(01-12)-oriented Tb₂ScSe₃ surface [P-3m1, #164] / r²SCAN / workfunction: 2.81 eV
(110)-oriented USi₃ surface [Pm-3m, #221] / r²SCAN / workfunction: 4.11 eV
(110)-oriented YSc₄O surface [Cmcm, #63] / r2SCAN+rVV10 / workfunction: 2.99 eV
(010)-oriented DyTaN₂ surface [Pnma, #62] / r²SCAN / workfunction: 3.47 eV
(102)-oriented FeNiB₂ surface [P2₁/m, #11] / r²SCAN / workfunction: 4.89 eV
Zr8Re [C2/m], (110) surface / r²SCAN / workfunction: 3.33 eV
(101)-oriented HfGe₂ surface [Fddd, #70] / r²SCAN / workfunction: 4.76 eV
(10-12)-oriented HfN surface [P6₃/mmc, #194] / r²SCAN / workfunction: 3.59 eV; vs expt.: HfN (Fm-3m): work function 3.7 eV
(111)-oriented L12 CoPt₃ surface / r²SCAN / workfunction: 5.30 eV
(211)-oriented Rh₄ZnAl₃ surface [Im-3m, #229] / r²SCAN / workfunction: 4.53 eV
(10-12)-oriented W₃B₂C₂ surface [P6₃/mmc, #194] / r²SCAN / workfunction: 4.58 eV
(10-11)-oriented Mn₃Co₃Ge₂As surface [P-62m, #189] / r²SCAN / workfunction: 4.37 eV